Within r²SCAN, O vacancy with 2 added H atoms near the amorphous HfO2/amorphous InGaZn4O7 interface (1.8 Å from interface 1 on the amorphous InGaZn4O7 side) (remark: one site in one model; a lower structure may be missing; the passivant doesn't stay bonded at the defect; binding against interstitial H probably comes from the glass's unlike sites, not an attraction; not checked against measurements) is found to have an E_bind (>0 if bound) with respect to 2 separate H_i at 5.8 Å inside a-InGaZn4O7, EF at the a-InGaZn4O7 mid-gap of 0.65 eV.